Simulation summary

r2SCAN meta-GGA gives tantalum monophosphide in P-6m2 ((11-20) biaxial strain, ε = -0.75%) a density of electronic states g(E) within roughly 0.2 eV on either side of the Fermi level of 0.143 states/eV per atom, a strain energy of 2.445 meV/atom and a mean biaxial stress (tension positive) of -3.253 GPa.

r2SCAN+rVV10 predicts that CCr2NNb2 in P4mm has a density of electronic states g(E) within roughly 0.2 eV on either side of the Fermi level of 0.389 states/eV per atom.

revPBE+D3(BJ) gives AuIO4 in I-42m a density of electronic states g(E) within roughly 0.2 eV on either side of the Fermi level of 0.287 states/eV per atom.

WC gives Ru2Rh in Cmcm (-2% biaxial strain in the (100) plane) a density of electronic states g(E) within roughly 0.2 eV on either side of the Fermi level of 0.819 states/eV per atom.

rev-vdW-DF2 predicts that MoNbS2Se2 in P3m1 has a density of electronic states g(E) within roughly 0.2 eV on either side of the Fermi level of 0.479 states/eV per atom.

LDA (VWN) gives C4Ta2TiV in P2/m a density of electronic states g(E) within roughly 0.2 eV on either side of the Fermi level of 0.398 states/eV per atom.

vdW-DF-cx predicts that N4NbTaTi2 in P2/m (under 4 GPa pressure) has a density of electronic states g(E) within roughly 0.2 eV on either side of the Fermi level of 0.414 states/eV per atom.

rSCAN predicts that Bi2GaTl in P4/mmm (same cell size and shape as TlInBi2) (remark: doubtful: the k-mesh, or the interpolation on it, may be too coarse) has a density of electronic states g(E) within roughly 0.2 eV on either side of the Fermi level of 0.485 states/eV per atom and an avg. Fermi velocity vF of 6.945 10⁵ m/s.

r2SCAN meta-GGA gives Mn2OSe in R-3m a density of electronic states g(E) within roughly 0.2 eV on either side of the Fermi level of 0.445 states/eV per atom, an avg. Fermi velocity vF of 3.793 10⁵ m/s, a spin polarisation in the vicinity of the Fermi level of -0.51 % and a largest on-site spin moment of 4.295 μ_B.

DFT (PBE) predicts that AgAuIn2Pd2 in P3m1 has a density of electronic states g(E) within roughly 0.2 eV on either side of the Fermi level of 0.374 states/eV per atom.

DFT (PBE) predicts that Ga2NiPt in P4/mmm has a density of electronic states g(E) within roughly 0.2 eV on either side of the Fermi level of 0.456 states/eV per atom and an avg. Fermi velocity vF of 6.359 10⁵ m/s.

r2SCAN meta-GGA gives As2Nb3P2Ta in Pmm2 ((001) biaxial strain, ε = -1.2%) (remark: doubtful) a density of electronic states g(E) within roughly 0.2 eV on either side of the Fermi level of 0.110 states/eV per atom.